DFT results

At the PBEsol+DMFT level, tetragonal Fe₅SnAl₄ (space group P4/mmm) shows a highest long-lived on-site d-electron moment in the paramagnetic (PM) phase of 0.633 μB, a largest instantaneous d-electron local moment of 1.754 μB and a quasiparticle mass enhancement 1/Z of 1.709.
According to DFT-PBEsol, tetragonal Hf₃Mn₂Ag (space group P4/mmm) has a density of states N(E) averaged over approximately EF ± 0.2 eV of 0.808 states/eV per atom.
According to PBEsol+DMFT, orthorhombic Mn₄FeGe (space group Cmmm) has a calculated band gap of 0.00 eV.
According to DFT-r2SCAN, tetragonal AgAlGeS₄ (space group I4̄) (+1% [001] uniaxial strain) (remark: doubtful) has an effective mass of electrons of 1.12 m_e.
At the DFT-PBEsol level, orthorhombic MnFe₅CoNi (space group Immm) ((001)-plane biaxial strain: -1.5%) shows a calculated band gap of 0.00 eV.
At the PET-OMAD-S (machine-learned potential) level, trigonal Pb₃Hg₅Te₈ (space group P3m1) (remark: without LO-TO splitting) shows a highest optical phonon frequency at Γ of 135 cm⁻¹.
According to DFT-r2SCAN, monoclinic AgAlSe₂O₈ (space group C2/m) (under an applied pressure of 2 GPa) has an atomic volume of 12.4 Å³/atom.
At the DFT-r2SCAN level, rutile ruthenia (+2.25% [100]/[001] shear strain) shows a density of states N(E) averaged over approximately EF ± 0.2 eV of 0.509 states/eV per atom, an E_strain of 2.003 meV atom⁻¹ and a τ_shear of 2.737 GPa.
According to DFT (LDA), monoclinic PbCd₂Se₃ (space group P2₁/m) has a calculated band gap of 0.21 eV.
At the DFT-r2SCAN level, rhombohedral Zr₄Ir₂Co (space group R3̄m) shows an atomic volume of 19.4 Å³/atom.
At the PET-OMat-S (machine-learned potential) level, monoclinic KCoSe₂ (space group C2/c) (remark: not the ground state) shows an atomic volume of 26.6 Å³/atom.
According to EAM (force field), monoclinic Fe₄Pt₃Pd₂ (space group C2/m) (remark: without LO-TO splitting) has a highest optical phonon frequency at Γ of 240 cm⁻¹.